Q: What does r2SCAN+rVV10 with HSE06 band edges give for a K atom occupying an Au lattice site in Au₂(SeO₃)₂(SeO₄) (Cmc2₁) (Δμ from equilibrium with the host's decomposition products) (remark: further charges may be stable)?
A: The formation energy with the Fermi level at midgap is 4.08 eV.

Q: What does HSE06 give for a N atom occupying a Sb lattice site in half-Heusler ScNiSb (F4̄3m) (remark: further charges may be stable)?
A: The acceptor level (0/-) above E_v is 0.07 eV and the acceptor level (0/-) below E_c is 0.32 eV.

Q: What does r2SCAN give for Ba₂NiAu₆Ge (R3̄m)?
A: The gold electric field gradient (V_zz) is -29.3 ×10²¹ V/m², the asymmetry parameter of the electric field gradient at Au is 0.12, the absolute value of eQV_zz/h at the gold nucleus is 388 MHz and the frequency of the uppermost Au NQR line is 194 MHz.

Task: estimate the r2SCAN with HSE06 band edges result for an Y interstitial in YVO₄ (Cmcm) (in the growth limit that most favours this defect) (remark: further charges may be stable).
Answer: formation energy in the +1 charge state with the Fermi level at the valence band maximum -1.05 eV

Q: What does HSE06 + SOC give for KAuSe₂ (P4/mbm)?
A: The intrinsic thermopower at 900 K is -451 μV K⁻¹.

Q: What does r2SCAN+rVV10 with HSE06 band edges give for the tetragonal NbAs(001)/rhombohedral ZnSnO₃(112̄0) interface (remark: this method failed a lab check: a barrier's change between two metals on one substrate)?
A: The electron Schottky barrier is -0.19 eV.

Task: estimate the r2SCAN+rVV10 with HSE06 band edges result for Fm-3m MgS(100) on Pna21 BiInO3(110) (remark: this method missed its lab check).
Answer: conduction-band offset (film minus the substrate) 0.79 eV

Task: estimate the r2SCAN result for Sr5Ga2N4 (Cmce).
Answer: total magnetic moment per atom 0.00 Bohr magnetons per atom

Task: estimate the r2SCAN result for Cr₅NiRh₆ (Immm).
Answer: formation energy relative to the convex hull 15 meV atom⁻¹

Task: estimate the r2SCAN result for AuInS₂ (P2/c).
Answer: gold electric field gradient (V_zz) -43.3 ×10²¹ V/m², asymmetry parameter of the electric field gradient at Au 0.01, absolute value of eQV_zz/h at the gold nucleus 573 MHz and frequency of the uppermost Au NQR line 286 MHz

Task: estimate the r2SCAN + SOC result for AgBiSeS (P63mc) (remark: The undoped crystal's own electrons and holes change the coefficient by 10 μV/K or more up to 10¹⁹ per cm³ at 600 K and up to 10²⁰ at 900 K, and the second set's often at heavier doping and lower temperature too. Those values, of which some even have their sign reversed, hang on the gap, and on giving electrons and holes the same relaxation time. r2SCAN usually makes a gap too narrow. HSE06 gives these bands a gap of 0.85 eV).
Answer: undoped electrical conductivity over relaxation time along the a axis at 300 K 7.8e-05 ×10¹⁸ per Ω m s and c-axis electrical conductivity per relaxation time σ/τ of the undoped material at 300 K 1.1e-05 ×10¹⁸ per Ω m s

Q: What does r2SCAN with HSE06 band edges give for Pm on Ga's site in GaAlF6 (R-3) (remark: further charges may be stable; 4f levels left out)?
A: The transition level (0/2-) below E_c is 0.06 eV.